r²SCAN+rVV10 gives a surface Rh atom (bonded to 9 Rh, and to W of the adsorbate; 0.2 Å above the adsorbate-free surface's top heavy atom) beside the adsorbed product of the step WF5* → WF4* + F* (earlier: WF6 dissociates at its bond to F) on bare Rh(111) surface (1.01 nm⁻² coverage) (remark: the product may have lower forms) a min. Rh-Rh bond distance of 2.68 angstrom, an upper end of the Rh–Rh bond-length range of 2.82 angstrom and an interatomic distance of the Rh-W bond (substrate to adsorbate) of 2.25 angstrom.
r²SCAN predicts that Al on Ga's site next to Ca on Ga's site in β-Ga2O3 (C2/m) (charge -1, on the Ga site with 6 O at 1.94 to 2.07 Å) (remark: such values missed their lab check) has an initial-state ΔBE(O 1s) vs. defect-free crystal (single atom at r = 3.2 Å from defect center) of -0.53 eV, an initial-state ΔBE(O 1s) vs. defect-free crystal (single atom at r = 3.3 Å from defect center) of -0.39 eV, an oxygen 1s initial-state core-level shift (CLS) in binding energy with respect to the pristine crystal, for the one atom with the lower value among 2 inequivalent types 3.6 Å from the center of the defect of -1.10 eV and an initial-state O 1s core-level shift (CLS, binding-energy scale) from pristine bulk for one atom in the shell 3.6 Å from the defect center, higher in value of the shell's 2 site classes of -0.80 eV.
PBEsol predicts that In_5 supported on non-terminated Si(100) with a p(2×2) buckled-dimer structure (most stable configuration found, no reaction with the surface) (remark: the same calculation in r2SCAN+rVV10 missed its lab check; a cluster changed between flat and heaped in this method; the flat form isn't level) has an energy gain per atom on clustering of isolated adatoms (positive if clustering is favourable) of 0.22 eV, a ΔE for detaching one adatom to infinite separation on the surface of 0.50 eV, a cohesive energy per atom of the adsorbed cluster, including its bonding to the surface, vs. free atoms (positive = bound) of 3.10 eV and a dissociation energy into adsorbed 3-atom and 2-atom clusters of 0.44 eV.
HSE06 gives interstitial H near the interface of pseudomorphic Ge on Si(001) (4.1 Å into the Si from interface 1, bonded to 2 Si at charge +1, bonded to 1 Si at charge -1) (remark: one site in one model) a net spin moment of the cell at charge -1 of 0.00 μB, a closest-neighbor bond length of the H atom, to Si, charge state -1 of 1.710 angstrom and an IAO charge of the H atom, charge state -1 of -0.24 e.
DD-r²SCAN gives a vacancy–vacancy defect pair (VO–VO) in monoclinic hafnium(IV) oxide (O sites with 4 Hf ligands, mean bond length 2.20 Å, and 4 Hf ligands, mean bond length 2.20 Å, net spin moment 0 μB when the charge is 0 and 1 μB when it is -1, metastable geometry at charge 0) an acceptor ionization energy (0/-) of 5.35 eV and a (0/-) charge transition level below the CBM of 1.23 eV.
HSE06 on r²SCAN geometries gives an In atom (bonded to 6 O; to 5 O without the defect; 3.21 Å from the defect) at an O vacancy (charge +2; the missing O was bonded to 2 In and 1 Zn; nearest metals Zn at 2.3 Å, In at 2.5 Å, In at 2.9 Å, Zn at 3.2 Å and In at 3.2 Å) in a-InZnO (In:Zn = 5:1) (remark: such values missed their lab check, which had only other elements; a learned potential made the glass) a ¹¹⁵In NQCC (C_Q) of 306 MHz.
r²SCAN predicts that a hydroxyl's O at interstitial H (charge +1) in a-GaZnO (Ga:Zn = 5:1) (remark: such values missed their lab check; a learned potential made the glass; some sites include a lasting rearrangement of the glass) has a 33-site mean of the magnitude of C_Q = eQV_zz/h for O-17 of 6.48 MHz, a minimum magnitude of the ¹⁷O quadrupolar coupling constant C_Q over 33 sites of 3.52 MHz, a ¹⁷O NMR quadrupolar coupling magnitude abs(C_Q), highest of 33 sites of 8.29 MHz, a variability (1 SD) in the magnitude of the ¹⁷O QCC (C_Q) across 33 sites of 1.08 MHz, a mean ¹⁷O abs(C_Q), 24 sites bonded to 2 Ga of 6.64 MHz and a mean absolute ¹⁷O NQCC (C_Q) for the 3 sites with a first coordination shell of 2 Ga and 1 Zn of 6.54 MHz.
r²SCAN predicts that Ag diffusion along the (10-11)[1-210] symmetric tilt grain boundary in hcp Ru (remark: this method missed its lab check) has an energy of substitutional Ag relative to the lowest-energy Ag configuration there of 0.00 eV and a substitutional silver–ruthenium vacancy pair energy relative to the most stable silver state there of 1.46 eV.
HSE06 ΔSCF on r²SCAN geometries gives an O atom (neighbours Ga at 1.95 Å (which has 4 O), Ga at 1.98 Å (5 O), Ga at 2.01 Å (5 O), Ga at 2.27 Å (5 O); 3.87 Å from the defect) at an O vacancy (charge +2; the missing O was bonded to 1 In and 2 Ga; nearest metals Ga at 2.4 Å, Ga at 2.6 Å, In at 2.6 Å, In at 3.0 Å and Ga at 3.1 Å) in a-InGaO (In:Ga = 1:5) (remark: not checked against measurements; a learned potential made the glass; includes a lasting rearrangement of the glass; without the cell's charged background, about 0.2 eV higher per unit of positive charge) a ΔBE(O 1s) relative to the O mean in the defect-free film of -0.04 eV.
RPBE ΔSCF on r²SCAN+rVV10 geometries predicts that a Si atom (in ClH2Si; bonded to 2 H and Cl, and to N of the surface) of the adsorbed product of the step N-H* + SiH2Cl2 → N-SiH2Cl* + HCl on NH/TiN(111) (1 ML, bulk-continuation N sites) (1.08 nm⁻² coverage) (remark: not checked against measurements; an idealized termination; the product may have lower forms) has a Si 2p3/2 CLS (reference: Si bonded to 2 H and 2 Cl in SiH₂Cl₂ gas, adsorbate-free surface WF added) of -4.76 eV.
r²SCAN on HSE06 geometries predicts that Ge on Si's site next to S on O's site in α-quartz SiO2 (P3221) (charge -1, spin 1/2, about C1 symmetry, nucleus: O with 2 Si at 1.61 Å, 3.42 Å from the atom with the most spin) (remark: a lower, rearranged state exists) has an eQV_zz/h at the ¹⁷O nucleus of -5.25 MHz and a net unpaired spin inside the atomic Voronoi polyhedron of 0.016 electrons.
r²SCAN predicts that platinum (#225) ([100] tensile deformation with full transverse and shear relaxation) (remark: a lower, probably false magnetic state was set aside; past the first instability in r2SCAN) has a transverse strain ε⊥ orthogonal to [010] and the load under an applied tensile strain of 22.5% of -5.7 %, a transverse strain ε⊥ orthogonal to [010] and the load under an applied tensile strain of 25% of -6.0 %, a transverse strain ε⊥ orthogonal to [010] and the load under an applied tensile strain of 27.5% of -6.4 %, a transverse strain ε⊥ orthogonal to [010] and the load under an applied tensile strain of 30% of -6.7 %, a transverse strain ε⊥ orthogonal to [010] and the load under an applied tensile strain of 32.5% of -6.9 % and a transverse strain ε⊥ orthogonal to [010] and the load under an applied tensile strain of 35% of -7.2 %.
r²SCAN predicts that a Zn atom (bonded to 4 O; 1.95 Å from the defect) at an O vacancy (charge +2; the missing O was bonded to 1 In and 4 Zn; nearest metals Zn at 2.0 Å, Zn at 2.1 Å, Zn at 2.3 Å, In at 2.4 Å and Zn at 3.0 Å) in a-InZnO (In:Zn = 1:3) (remark: such values missed their lab check; a learned potential made the glass; includes a lasting rearrangement of the glass) has a C_Q(⁶⁷Zn) of -20.5 MHz and an EFG asymmetry parameter η of 0.69.
harmonic transition-state theory on RPBE//rev-vdW-DF2 gives bond cleavage in Al(CH₃)₂Cl* yielding Al(CH₃)₂* and Cl* on the Al/Sc-terminated (111) facet of Al₃Sc decorated with Sc adatoms at 10.3 nm⁻² (lateral cell area: 1.16 nm²) (remark: no saddle was found on the path; may be too fast, as any rise to the separated fragments isn't counted) a log10 of the reaction probability per incident gas molecule at 300 °C of 0.0.
r²SCAN predicts that an O atom (bonded to 3 In and 1 Zn; 3.88 Å from the defect) at interstitial H (charge -1; as H on metal; nearest metals Zn at 1.6 Å, Zn at 1.7 Å, In at 2.9 Å, In at 3.3 Å and Zn at 3.6 Å) in amorphous In-Zn oxide (In:Zn = 2:1) (remark: not checked against measurements; a learned potential made the glass; usually not the lowest form at this charge; includes a lasting rearrangement of the glass; without the cell's charged background, about 0.2 eV higher per unit of positive charge; with the core hole its sign may differ) has an O 1s binding energy shift in the initial-state approximation, relative to the O mean in the pristine film of 0.21 eV and a ΔEB(O 1s, initial state) with respect to the same site in the defect-free cell of 0.07 eV.
transition-state theory with Eckart tunneling on ωB97M-V//ωB97X-D3(BJ) predicts that the gas-phase silylation reaction WBr₅ + SiH₂Cl₂ → W(SiHCl₂)Br₄ + HBr (remark: not checked against measurements; strong spin-orbit coupling is left out) has a log10 of the high-pressure-limit rate constant (cm³ molecule⁻¹ s⁻¹) at 100 °C of -30.5, a log10 of the high-pressure-limit rate constant (cm³ molecule⁻¹ s⁻¹) at 200 °C of -27.3, a log10 of the high-pressure-limit rate constant (cm³ molecule⁻¹ s⁻¹) at 300 °C of -25.1 and a log10 of the high-pressure-limit rate constant (cm³ molecule⁻¹ s⁻¹) at 400 °C of -23.5.
HSE06 predicts that a Ga vacancy with added 2 H near the interface of Al2SiO5 on GaN(0001) (3.5 Å into the GaN from interface 1, the Ga face, (0001), of GaN against Al2SiO5) (remark: one site in one model) has a net spin moment of the cell at charge +3 of 2 μB and a Hirshfeld spin on the main spin-bearing atom, N, q = +3 of 0.83 μB.
transition-state theory on PBEsol with r²SCAN+rVV10's prefactor gives a single Rh adatom at a triangular-microfacet step edge (B step) on the (111) face of Ir (remark: the same calculation in r2SCAN+rVV10 missed its lab check on barriers) a hop frequency per pathway on the terrace at 25 °C of 1.2e+08 s⁻¹, a hop frequency per pathway on the terrace at 100 °C of 8.6e+08 s⁻¹, a hop frequency per pathway on the terrace at 250 °C of 8e+09 s⁻¹ and a hop frequency per pathway on the terrace at 400 °C of 2.8e+10 s⁻¹.
PBEsol gives randomly placed Ta atoms on Mo sites in molybdenum (#229) (concentration of 25.0 per 100 host sites) a closest Ta···Ta contact of 2.72 angstrom, a minimum interatomic distance r_min for Ta-Mo pairs of 2.66 angstrom and a closest Mo···Mo contact of 2.65 angstrom.
TASK gives nitrogen vacancy near the interface of (0001)-oriented GaN with HfO₂ (4.1 Å inside GaN from its Ga-polar (0001) interface with HfO₂ (interface 1), bonded to 4 Ga) (remark: one site in one model; a metastable level in HSE06; the same calculation in HSE06 missed its lab check) a thermodynamic charge transition level ε(+3/+2) referenced to the GaN valence band maximum of 0.16 eV, a thermodynamic charge transition level ε(+1/0) referenced to the GaN valence band maximum of 2.59 eV and a thermodynamic charge transition level ε(0/-1) referenced to the GaN valence band maximum of 2.57 eV.
r²SCAN ΔSCF on HSE06 geometries predicts that an O atom (bonded to 3 La at 2.31 to 2.36 Å; 3.9 Å from the defect's centre; 6.3 Å into the amorphous La2O3 from the interface) at an O vacancy (charge +2; 3.5 Å into the amorphous La2O3 from the interface) in a stack of amorphous La2O3 on amorphous HfO2 (remark: atoms' shifts narrowly missed their lab check; one small model of the interface; includes a wider rearrangement of the stack) has an O 1s core-level shift with respect to the mean binding energy in the interior of a-La₂O₃ without the defect of 0.07 eV.
binary-encounter-Bethe (BEB) theory on G0W0 levels//ωB97X-D3(BJ) predicts that gaseous SiH2(OH)2 (name: dihydroxysilane) (remark: not checked against measurements) has an electron impact energy at maximum σ_ion of 84 eV.
TASK on r²SCAN+rVV10 geometries gives an orthorhombic (Pca2_1) ZrO₂(111) ferroelectric capacitor with Ru(0001) electrodes at zero bias (6 cation planes thick, hcp Ru strained to fit the film, abrupt single-domain model, polarization counted from cubic fluorite, with 1/2 O removed and 1/2 F added for each outermost cation at its top interface, at the bottom electrode) (remark: the same calculation in r2SCAN+rVV10 missed its lab check; includes any change in the interface's bonding) a ferroelectric modulation of the electron barrier height (polarisation away from minus towards the electrode) of -0.30 eV.
PBEsol ΔSCF on HSE06 geometries gives a Si atom (bonded to 1 H at 1.78 Å and 4 C at 1.90 to 1.95 Å; bonded to the added H; 6.8 Å into the 4H-SiC from the interface) at interstitial H (charge -1; 6.8 Å into the 4H-SiC from the interface) in a stack of SiO₂/4H-SiC(112̄0) structure after nitridation (remark: atoms' shifts narrowly missed their lab check; one small model of the interface; the frozen core made Si's shifts 12% too large in test molecules) a Si 2p binding energy shift with respect to the average in the interior of defect-free 4H-SiC of -0.51 eV, a Si 2p ΔBE (initial-state part, ref. mean BE inside 4H-SiC without the defect) of -0.44 eV and a total minus initial-state Si 2p core-level shift, both referenced to the mean line inside defect-free 4H-SiC of -0.07 eV.